r2SCAN meta-GGA gives OsAs$_{2}$Se (Pnnm, orthorhombic) a lowest antisite pair formation energy of 4.27 eV.